monoclinic Mg2Zn2SiGeO8 [Cm, No. 8]
functional: r2SCAN meta-GGA
volume: 11.4 Å³ per atom

SrPd6Si4 [P-6m2], Ag substituting for Pd (12-fold site), 1 in 18
functional: r2SCAN meta-GGA
substitution energy: 1.48 eV

tetragonal SrMg2In9 [P4/mmm, No. 123], neutral strontium antisite on the magnesium site, 24-atom cell, μ_i = μ_i(pure element)
functional: r²SCAN+D3(BJ)-ATM+SOC
formation energy: -1.17 eV

orthorhombic AgNi2Pd2Sn [Imm2, No. 44]
functional: DFT (PBEsol)
density of states within about 0.4 eV of the Fermi level: 0.968 states/eV per atom

Sr3YPd8 [Cm], neutral Pd vacancy (site 3 of 4), 36-atom cell, from the pure elements
functional: HSE06 hybrid DFT
remark: doubtful: it includes the strain energy of another functional's geometry
formation energy: 2.05 eV

tetragonal Mg5Zn [P4/mmm, No. 123], (1 1 0) surface, 4.5 Å thick layer
functional: HSE06 hybrid DFT
remark: doubtful: it includes the strain energy of another functional's geometry
surface energy: 0.74 J/m²

tetragonal V8Ir [I4/mmm, No. 139], (1 1 0) surface, 12.6 Å thick layer
functional: PET-OMat-S (machine-learned potential)
surface energy: 2.84 J/m²

cubic KTaO3, selenium-on-oxygen substitution, substituted fraction x = 1/24
functional: HSE06 hybrid DFT
remark: doubtful: it includes the strain energy of another functional's geometry
substitution energy: 5.60 eV